Calculated properties

Within PBEsol on HSE06 geometries, the Sr-Nb pair (Sr(Hf)–Nb(Hf)) in monoclinic HfO₂ [P2₁/c] (charge 0, spin 1/2, about C1 symmetry, nucleus: Hf with 7 O at 1.97 to 2.41 Å, 2.09 Å from the atom with the most spin) (remark: this charge is never the stable one; the isotropic part lacks core polarization) is found to have an isotropic component of the ¹⁷⁷Hf hyperfine tensor of -16.4 MHz and an axial part (A∥ − A_iso)/2 of the ¹⁷⁷Hf hyperfine tensor of -0.93 MHz.
Within r2SCAN+rVV10, hexafluoroacetylacetone (enol) adsorbed on hydroxylated bixbyite In2O3(111), with 3.4 bridging OH per nm² (undissociated, 0.56 molecules/nm²) (remark: not checked against measurements; at best metastable, as a reacted form is lower in r2SCAN+rVV10) is found to have an adsorption energy (negative if bound) of -1.64 eV.
Within r²SCAN, tetragonal intermetallic TaAl₃ [I4/mmm] (D022 lattice held at a constant hydrostatic tension of 2 GPa and sheared along [010] on (001), other stresses relaxed, stress and strain counted from the hydrostatically loaded state) is found to have a strain enthalpy at 1.4% shear strain of 1.1 meV atom⁻¹, a strain enthalpy at 3.5% shear strain of 6.7 meV atom⁻¹, a strain enthalpy at 7% shear strain of 26.5 meV atom⁻¹, a strain enthalpy at 10.5% shear strain of 58.2 meV atom⁻¹, a strain enthalpy at 14% shear strain of 99.9 meV atom⁻¹ and a strain enthalpy at 17.5% shear strain of 149.4 meV atom⁻¹.
Within r2SCAN ΔSCF on r2SCAN+rVV10 geometries, a surface Ti atom (bonded to 7 Si, and to O of the adsorbate; level with the adsorbate-free surface's top heavy atom) beside intact adsorbed HCHO on TiSi₂(001) (Strukturbericht C54, clean surface) (areal coverage of 0.64 per square nanometer) (remark: its lab check passed, but had no case like this; the thin slab distorts; the surface is metastable, as it has a lower form; its calibration, in a metal, may not carry over) is found to have a Ti 2p3/2 binding energy (referenced to the Fermi level, calibrated to one measured line) of 453.93 eV.
The etch step (*N)2(*NH)SiF + HF(g) + H2O(g) → (*N)2SiF2···*NH2 + H2O(g) (HF adding across the Si-N back bond (to *NH), with H2O as the proton's relay; biaxially strained by +4%) on β-Si₃N₄(0001) with a mixed termination of 6.0 NH₂ nm⁻² and 6.0 NH nm⁻² (computational cell spanning 1.62 nm² in the surface plane) was studied in r2SCAN+rVV10 (remark: this method missed its lab check on barriers; the saddle covers only part of the step), where its forward barrier from the adsorbed state equals 1.33 eV and its overall reaction barrier, taken as the greatest climb from any state to a later one on the energy profile including desorption equals 1.37 eV.
A Pd substitutional in diamond (C) (charge -2, spin 1, about C3v symmetry, nucleus: C with 4 C at 1.54 to 1.56 Å, 2.97 Å from the atom with the most spin, mean of 3 alike) was studied in HSE06, where its ¹³C hyperfine tensor eigenvalue with the smallest absolute value equals 4.60 MHz, its intermediate-magnitude principal value of the ¹³C hyperfine tensor equals 5.98 MHz, its largest-magnitude principal value of the ¹³C hyperfine tensor equals 6.14 MHz and its core contribution to A_iso(¹³C) equals -0.90 MHz.
Within PBEsol ΔSCF on r2SCAN+rVV10 geometries, a C atom (bonded to H, 2 C and Ir; one of 5 alike) of intact adsorbed (1,5-cyclooctadiene)(ethylcyclopentadienyl)iridium on pristine iridium (111) substrate (areal coverage of 0.63 per square nanometer) (remark: its lab check passed, but had no case like this; partly dissociated, with a bond stretched by over 18%) is found to have a C 1s binding energy (referenced to the Fermi level, calibrated to one measured line) of 283.64 eV.
Ga-site Ta in zinc-blende GaAs [F4̄3m] (lowest-energy configuration for each charge state) was studied in HSE06, where its (+2/+1) charge transition level above the VBM at -1.5% hydrostatic volume change equals 0.139 eV, its (+2/+1) charge transition level above the VBM at +1.5% hydrostatic volume change equals 0.179 eV, its (+2/+1) transition level above the valence band maximum under -2% biaxial (001) in-plane strain, for the lowest-energy orientation equals 0.007 eV, its (+2/+1) transition level above the valence band maximum under +2% biaxial (001) in-plane strain, for the lowest-energy orientation equals 0.021 eV, its defect level E(+2/+1) − E_v in the most stable orientation, uniaxially stressed along [110] to -1% strain equals 0.082 eV and its defect level E(+2/+1) − E_v in the most stable orientation, uniaxially stressed along [110] to +1% strain equals 0.128 eV.
the aqueous cleavage of the Si-Ge bond of Si(OH)2F-GeH3 (a cluster model of SiGe) by water (3 further explicit waters, in pure water, associative path) was studied in ωB97M-V/SMD//B3LYP-D4 (remark: this method missed its lab check), where its E_el(product complex) − E_el(separated reactants) equals -126.3 kJ/mol.
Within rev-vdW-DF2, Si₂Cl₆* dissociation to 2 SiCl₃* on the Si termination of Mo₃Si(110), precovered with 5.9 Br per nm² (1.35 nm² of surface per periodic cell) (remark: this method missed its lab check on clean surfaces' barriers; the layer rearranges into a higher form than its reference, and a lower one may exist; a lower path may have been missed; further bonds break past the saddle) is found to have a forward barrier E_a,fwd, referenced to the adsorbed reactant of 2.35 eV and an E_TS relative to the gas-phase reactant of 1.94 eV.
Within LAK ΔSCF on r2SCAN geometries, an O atom (neighbours In at 2.04 Å (which has 5 O), In at 2.07 Å (5 O), In at 2.28 Å (7 O); 3.88 Å from the defect) at an O vacancy with one H 2.9 Å away (charge -1; as H on metal; the missing O was bonded to 1 In, 1 Ga and 2 Zn; the metals nearest to the vacant site are Ga at 1.7 Å, In at 1.9 Å, Zn at 2.2 Å, Zn at 2.3 Å and In at 3.6 Å) in amorphous 3:2:1 indium-gallium-zinc oxide (remark: not checked against measurements; a learned potential made the glass; it may ionize in a larger cell; metals trap two of the electrons, and in HSE06 such forms are almost never as stable as charge +1; without the cell's charged background, about 0.2 eV higher per unit of positive charge) is found to have a core-electron binding energy shift ΔCEBE of O 1s from the O mean in the defect-free film of -0.83 eV.
Within PBEsol ΔSCF on r2SCAN+rVV10 geometries, a surface O atom (bonded to 3 Zn, and to In of the adsorbate; 0.1 Å above the adsorbate-free surface's top heavy atom; one of 2 alike) beside the adsorbed product of the step InMe3 → InMe2* + Me* on pristine wurtzite ZnO(101̄0) (areal coverage of 0.75 per square nanometer) (remark: its lab check passed, but had no case like this; the product may have lower forms) is found to have a BE(O 1s) relative to E_vac of the surface prior to adsorption (single-line experimental calibration) of 535.20 eV and a XPS chemical shift of O 1s from the substrate component of -0.42 eV.
An O atom (bonded to 1 Ga and 3 Zn; 3.15 Å from the defect) at an O vacancy (charge 0; the missing O was bonded to 3 In and 1 Zn; nearest metals Zn at 1.9 Å, In at 1.9 Å, In at 2.1 Å, In at 2.3 Å and Ga at 3.3 Å) in amorphous 2:1:3 indium-gallium-zinc oxide was studied in r²SCAN (remark: such values missed their lab check; a learned potential made the glass), where its ¹⁷O quadrupolar coupling constant C_Q equals 2.13 MHz and its asymmetry parameter η of the electric field gradient tensor equals 0.63.
Within PBE0-D3(BJ)/SMD//B3LYP-D4, the oxidation of the Ge–H bond in the Ge cluster model GeH(GeH₃)(OH)-H by H₂O₂ in aqueous solution (microsolvated by 3 additional H2O, c(etchant) = 1 mol/L, oxidation in multiple steps) (remark: this method missed its lab check; the change with temperature is unreliable; ωB97M-V's barriers for Ge and SiGe are far above those from measured etch rates) is found to have a base-10 logarithm of the per-bond Eyring rate in s⁻¹ at 80 °C and an etchant concentration of 1 mol L⁻¹ of -9.7.
Within PBEsol on rescaled r2SCAN geometries, a single C atom inserted into amorphous Al₆₀Ti₄₀ (in one cell, at the highest saddle of the easiest endless path, with nearby atoms Al 1.99, Ti 2.01, Ti 2.02, Al 2.03 Å away, without zero-point energy) (remark: not checked against measurements; for H in metallic glasses such barriers are mostly above the measured ones; a learned potential made the glass) is found to have an activation energy of permeation per atom, from diamond of 0.90 eV and a diffusion activation energy E_D of 1.91 eV.
Within r²SCAN, an In atom (bonded to 6 O; 3.37 Å from the defect) at an O vacancy with one H 3.3 Å away (charge -1; as H on metal; the missing O was bonded to 3 In and 1 Zn; the metals nearest to the vacant site are In at 1.8 Å, In at 1.9 Å, In at 2.0 Å, In at 3.4 Å and In at 3.5 Å) in amorphous In-Zn oxide (In:Zn = 2:1) (remark: not checked against measurements; a learned potential made the glass; metals trap two of the electrons, and in HSE06 such forms are almost never as stable as charge +1; without the cell's charged background, about 0.2 eV higher per unit of positive charge; with the core hole its sign may differ) is found to have an initial-state ΔBE(In 1s) vs. the In mean in the defect-free film of 0.61 eV and an initial-state contribution to the In 1s binding energy shift, referenced to the same atom with no defect present of -0.14 eV.
Within RPBE, a lone W adatom on the Mg-alloyed Mo(110) surface, with Mg in 25% of top-layer sites (remark: not checked against measurements; the added element's arrangement is assumed) is found to have a hopping diffusion barrier E_hop along the lowest-barrier direction of 2.200 eV and an adatom–surface atom exchange barrier, E_ex of 2.038 eV.
Within optB88-vdW//rev-vdW-DF2, Si₂Cl₆* → SiCl₂SiCl₃* + Cl* on the Ni-terminated δ-Ni₂Si(100) surface (b < a < c setting) with 13.4 Si/nm² preadsorbed (1.05 nm² of surface per periodic cell) (remark: the same calculation in rev-vdW-DF2 missed its lab check on clean surfaces' barriers; the saddle is mainly another motion than the bond's breaking; it binds differently on the clean surface; the clean surface's value is doubtful) is found to have a change in apparent activation energy relative to the clean surface, both measured from the gas phase of 0.59 eV.
thermal ALD of RuAl on Al-terminated RuAl(100) from Ru(tmm)(CO)3, then Al(CH3CH(CH2)CH3)3 (doses: 10 Pa for 2 s then 100 Pa for 10 s, with 5 s purges, tmm: trimethylenemethane) was studied in a mean-field microkinetic model on r2SCAN+rVV10//rev-vdW-DF2 (worse than guessing on published processes) (remark: this model missed its lab check; growth from the precursor alone may be false; the model has no sink for the precursor's carbon, so any that stays limits growth; the cycles deposit an excess of the co-reactant's metal, with solid Al2O3 favoured; the co-reactant alone keeps depositing its own metal), where its net GPC (Al, 400 °C) equals 120000 atoms/nm² and its net GPC (Ru, 400 °C) equals 0.045 atoms/nm².
A free-standing (110) slab, 0.44 nm thick, of tetragonal intermetallic Ru₂Al₃ [I4/mmm] (2-layer slab at 300 K, current in the [11̄1̄] direction) was studied in RPBE on rescaled r2SCAN geometries (remark: not checked against measurements; functionals differ widely on its moments), where its ballistic conductance per unit width at E − E_F = -0.2 eV equals 4.91 G₀/nm, its ballistic conductance per unit width at E − E_F = -0.1 eV equals 4.26 G₀/nm, its ballistic conductance per unit width at E − E_F = +0.1 eV equals 3.18 G₀/nm and its ballistic conductance per unit width at E − E_F = +0.2 eV equals 3.23 G₀/nm.
Within ωB97M-V/SMD//B3LYP-D4 with 12 explicit outer waters, the aqueous equilibrium [Cd(C6H5O7)(H2O)5]⁻ ⇌ [Cd(C6H5O7)(OH)(H2O)2]²⁻ + 2 H2O + H⁺ (ligand, in any protonation state: citrate) (remark: this method missed its lab check; the method's mean absolute error on like measurements is 1.6 log units) is found to have a pKa (25 °C) of 11.9 and a standard reaction Gibbs energy at 25 °C of 68.1 kJ/mol.
Within r²SCAN, Sc on Si's site next to interstitial F in 4H-SiC [P63mc] (4H polytype, charge 0, on the C site with 4 Si at 1.89 Å and the Si site with 4 C at 1.88 to 1.89 Å, atom: F with 1 C at 1.43 Å and 1 Sc at 1.87 Å, part of the defect) is found to have a ground-state Bader charge of F of -0.72 e.
The S-C pair (S(O)–C(Si)) in alpha-quartz SiO₂ [P3₂21] (charge +1, spin 1/2, about C1 symmetry, nucleus: O with 2 Si at 1.61 Å, 2.88 Å from the atom with the most spin) was studied in DD-PBE0 on HSE06 geometries, where its isotropic hyperfine parameter a for ¹⁷O equals -9.69 MHz, its anisotropic ¹⁷O hyperfine coupling constant b (A∥ = a + 2b) equals -4.50 MHz, its ¹⁷O quadrupole coupling constant equals -4.96 MHz and its N↑ − N↓ in the atom's Voronoi cell equals 0.026 electrons.
Within PBEsol, diffusion of titanium in bulk copper (remark: the same calculation in r2SCAN missed its lab check) is found to have an excess energy of Ti on a substitutional site over the most favorable Ti configuration there of 0.00 eV and a substitutional titanium–copper vacancy pair energy relative to the most stable titanium state there of 1.23 eV.
the third intermediate in the aqueous cleavage of the Si-Si bond of Si(SiH3)F2-SiH3 (a cluster model of silicon) by HF2⁻ (4 further explicit waters, etchant at 1 mol/L, associative path; at this point: with the bond broken and a new group on the center) was studied in ωB97M-V/SMD//B3LYP-D4, where its q_IAO(central Si) equals 1.68 e and its IAO atomic charge on the departing Si atom equals -0.27 e.
Hf_Ti in TiSi(210) (Si/Ti-terminated, site depth 3.1 Å) (setting with a > c > b) was studied in rev-vdW-DF2, where its Δz of Hf from the topmost clean-surface atoms (positive outward) equals -3.12 Å, its Δr(Hf) relative to the lattice site equals 0.03 Å, its Hf–Si NN distance equals 2.63 Å, its Hf–Ti NN distance equals 3.03 Å, its Bader charge of the hafnium atom equals 1.14 e and its maximum host-atom displacement equals 0.08 Å.
Within ωB97X-D3(BJ), gaseous TeMePh (name: methyl(phenyl)tellurium) is found to have a min. Te-C distance (centre to ligand) of 2.095 Å, a longest Te–C distance from the central atom to a ligand of 2.117 Å and a carbon–tellurium–carbon angle of 97 deg.
Within DD-r2SCAN, Ti-site Ni in rutile TiO₂ [P4₂/mnm] (N↑ − N↓ equivalent to 1 μB at q = -1 and 2 μB at q = -2) (remark: depends on the cell's size; the host also self-traps holes; such barriers missed their lab check, and real ones can be far lower) is found to have a classical thermal barrier for hole capture from the 1D configuration-coordinate model, starting charge state -2 of 0.01 eV and an E_b (Marcus), hole capture, q = -2 of 0.01 eV.
Within G0W0@ωB97X-D3(BJ)//ωB97X-D3(BJ), gaseous IrH(PF3)3 (name: hydridotris(trifluorophosphine)iridium) (remark: not checked against measurements) is found to have an E_B of occupied level 1 (numbered from the HOMO, degenerate levels grouped) of 8.7 eV, an E_B of occupied level 2 (numbered from the HOMO, degenerate levels grouped) of 9.7 eV, an E_B of occupied level 3 (numbered from the HOMO, degenerate levels grouped) of 11.0 eV, an E_B of occupied level 4 (numbered from the HOMO, degenerate levels grouped) of 11.3 eV, an E_B of occupied level 5 (numbered from the HOMO, degenerate levels grouped) of 12.9 eV and an E_B of occupied level 6 (numbered from the HOMO, degenerate levels grouped) of 14.7 eV.
Within HISS, the vacancy-B pair (Va(Ge)–B(Ge)) in zinc-blende Si₀.₅Ge₀.₅ (ordered compound, not a random alloy, M_tot(q = -1) = 0 μB, M_tot(q = -2) = 1 μB, q = -1 in a local, not global, energy minimum) (remark: the same atoms are lower as another defect; the spin is unsure; the pair isn't bound at some charges; such values missed their lab check) is found to have a structural relaxation energy of the q = -1 state from the atomic positions of the q = -2 state of 0.23 eV, a S_HR in charge state -1, from the geometry of charge state -2 of 9.2, an energy of the effective phonon mode at charge -1, 1D configuration coordinate for the -1/-2 transition of 25 meV, a structural relaxation energy of the q = -2 state from the atomic positions of the q = -1 state of 0.19 eV, a S_HR in charge state -2, from the geometry of charge state -1 of 7.4 and an energy of the effective phonon mode at charge -2, 1D configuration coordinate for the -1/-2 transition of 25 meV.
Within r²SCAN, O-site N in rutile SnO₂ (N↑ − N↓ equivalent to 0 μB at q = +5 and 1 μB at q = +4) (remark: it has rearranged away from the named sites; the same atoms are lower as another defect; an unsure charge correction; one charge would lose its carrier to a band; the carrier changes its orbital on the way; from an extrapolated curve; such barriers missed their lab check, and real ones can be far lower) is found to have a classical electron-capture energy barrier from the crossing of the configuration-coordinate curves, initial charge +5 of 0.13 eV, a Marcus-theory energy barrier to electron capture, initial charge +5 of 0.19 eV and an E_b (Marcus), hole capture, q = +4 of 0.67 eV.
Within HSE06, Hf-site Ir in tetragonal HfSiO₄ [I4₁/amd] (remark: this charge state isn't settled) is found to have a nearest-neighbour Ir–O distance, charge state 0 of 1.97 Å, an Ir off-site displacement, q = 0 of 0.48 Å, a nearest-neighbour Ir–O distance, charge state -1 of 2.01 Å, an Ir off-site displacement, q = -1 of 0.48 Å, a nearest-neighbour Ir–O distance, charge state -2 of 2.08 Å and an Ir off-site displacement, q = -2 of 0.45 Å.